DFT results

| Formula | Symmetry | Case | Theory | Remark | a_iso(⁹¹Zr) [MHz] |
|---|---|---|---|---|---|
| monoclinic ZrO2 | P21/c | nearest-neighbor Ga_Zr–V_O pair, charge +2, spin 1/2, on the O site with 3 Zr at a mean 2.09 Å, about C1 symmetry, nucleus: Zr with 7 O at 2.03 to 2.68 Å, 2.68 Å from the atom with the most spin | DD-PBE0 on HSE06 geometries | the isotropic part is numerically unsure by about 3 MHz; the isotropic part lacks core polarization | 2.71 |
| Hf1 O4 Zr1 | Pc | nearest-neighbor Si_Hf–V_O pair, polar orthorhombic phase, Hf and Zr in alternate (001) planes, charge +1, spin 1/2, on the O site with 2 Hf and 2 Zr at a mean 2.19 Å, about C1 symmetry, nucleus: Zr with 6 O at 2.04 to 2.26 Å, 3.49 Å from the atom with the most spin | PBEsol on HSE06 geometries | hardly checked against measurements for such a metal; this charge is never the stable one; much of the isotropic part may be the PAW potential's error; the isotropic part is numerically unsure by about 3 MHz; the orbital term is left out, and may be large; the isotropic part lacks core polarization | -50.1 |